formula & symmetry & case & functional & result \\
\hline
(1 1 0) Fe$_5$Co$_2$Ni$_3$ surface & P2/m & 4.3 Å thick film & EAM (force field) & surface formation energy 1.67 J/m² \\
BeVMn & Ama2 & - & PBEsol & mean density of states in a window of roughly ±0.4 eV centred on E$_F$ 0.842 states/eV per atom \\
(11-20) InGa$_2$Al$_2$P$_5$ surface & R3m & 5.9 Å thick film & PBEsol & average distance from each atom to its closest neighbor 2.357 Å; geometric slab thickness excluding atomic radii 4.673 Å; min. internuclear distance 2.313 Å \\
(10-10) zinc oxide surface & - & 11.2 Å thick film & PBEsol & average distance from each atom to its closest neighbor 1.917 Å; geometric slab thickness excluding atomic radii 9.349 Å; min. internuclear distance 1.843 Å \\